DFT results

According to r²SCAN, from the optical spectrum, Li$_4$AgH$_3$ in R$\bar{3}$m has an intraband plasma frequency of 4.40 eV.

At the r²SCAN, from the optical spectrum level, Zr2Ag in I4/mmm shows an intraband plasma frequency of 3.86 eV.

According to r²SCAN, from the optical spectrum, TcRu2RhB6 in P-6m2 (wavelength: 633, thickness: 10) has an intraband plasma frequency of 3.85 eV.

At the r²SCAN, from the optical spectrum level, ScTiRh$_5$P$_2$ in P4/mmm shows an intraband plasma frequency of 3.44 eV.

At the PBEsol, from the optical spectrum level, Y$_2$MgPd$_2$ in P4/mbm (wavelength: 633, thickness: 10) shows an intraband plasma frequency of 3.78 eV.

At the r²SCAN, from the optical spectrum level, ScCo$_3$B$_2$ in P6/mmm shows an intraband plasma frequency of 3.04 eV.

At the r²SCAN, from the optical spectrum level, SrMoO$_2$N in Pmma shows an intraband plasma frequency of 4.13 eV.

According to r²SCAN, from the optical spectrum, SrPb in Pm$\bar{3}$m (wavelength: 633, thickness: 10) has an intraband plasma frequency of 6.59 eV.

At the r²SCAN, from the optical spectrum level, Sc$_2$Al in P6$_3$/mmc shows an intraband plasma frequency of 2.96 eV.

At the PBE, from the optical spectrum level, Ta$_8$Al in I4/mmm (wavelength: 633, thickness: 10) shows an intraband plasma frequency of 4.39 eV.

According to r²SCAN, from the optical spectrum, ZrBCl in P$\bar{3}$m1 has an intraband plasma frequency of 3.50 eV.

At the PBEsol, from the optical spectrum level, NiCu$_4$Al$_2$ in R$\bar{3}$m (wavelength: 800, thickness: 10) shows an intraband plasma frequency of 7.56 eV.